monoclinic CoNi3SiGe3 (space group Pm), neutral silicon-on-nickel antisite (next to 2 Co, 4 Ge, 2 Ni and 2 Si), vs. pure elements, 32 atoms/cell / r2SCAN+rVV10 (remark: doubtful: it includes the strain energy of another functional's geometry) / formation enthalpy 2.24 eV
TiNbCo4 (space group F-43m), neutral Nb vacancy, 24-atom cell, from the pure elements / r²SCAN (remark: doubtful: it includes the strain energy of another functional's geometry) / formation enthalpy 2.04 eV
trigonal WSiC2 (space group P3m1) / PET-OMAD-S (machine-learned potential) / lowest Γ-point phonon frequency excluding acoustic modes (imaginary reported as negative) 127.7 cm-1
(1 1 0) L10 NiFe surface, film 5.2 angstroms in thickness / GGA-PBEsol / net magnetic moment μ 1.72 μ_B/atom
trigonal CSi5 (space group P3m1), neutral silicon monovacancy (site 5 of 5), supercell of 24 atoms / SCAN (remark: doubtful) / density of states within about 0.4 eV of the Fermi energy 0.224 states/eV per atom
4H-silicon carbide (space group P6_3mc), substitutional boron impurity at the carbon site (site 2 of 2), 1 out of 16 / r²SCAN / calculated largest energy gap near the Fermi level 1.854 eV / calculated energy gap between occupied and unoccupied states 0.000 eV; vs observed: undoped SiC (4H, P63mc): band gap 3.26 eV (300 K)
monoclinic MgZnCd4O6 (space group Cm) / HSE06@PBE / calculated electronic band gap 1.75 eV
rhombohedral Mn3IrN (space group R-3m) / GGA-PBEsol (remark: not the ground state) / density of states within about 0.4 eV of the Fermi energy 1.205 states/eV per atom / spin polarization near the Fermi level 22.32 % / max. atomic spin moment ms 2.608 μB